DFT results

CdPtO4H2 in C2/m / r2SCAN+rVV10 / incompressibility: 118 GPa
AlBeScSiC3 in P63mc / r2SCAN / incompressibility: 191 GPa
NaBa3NbO6 in R-3c / r2SCAN / incompressibility: 92 GPa
lithium thioindate (LiInS2) in R-3m / r2SCAN+rVV10 / incompressibility: 57 GPa